Simulation summary

acetylacetone (enol) adsorbed on a free monolayer of WSe2, 0.66 intact molecules per nm² by r2SCAN+rVV10 => shortest nonbonded H···Se distance between adsorbate H and surface Se 2.98 Å